Computed values

Compound  Symmetry  System  Method  Remark  Surface energy [J/m²]
tetragonal calcium rhodium antimonide (CaRhSb2)  P4/nmm, no. 129  (100) slab, 10.8 Å thick film  PET-OMAD-S (machine-learned potential)  -  0.76
rhombohedral calcium lanthanum phosphide (CaLa2P)  R-3m, no. 166  (11-20) slab, 4.0 Å thick film  vdW-DF-C09  doubtful: it includes the strain energy of another functional's geometry  1.08
TaAs  P63/mmc  (10-10) surface, 11.6 Å film  PET-OMat-S (machine-learned potential)  -  1.29
cubic zirconium rhodium arsenide (ZrRhAs)  F-43m, no. 216  (110) slab, 4.3 Å thick film  WC  doubtful: it includes the strain energy of another functional's geometry  1.84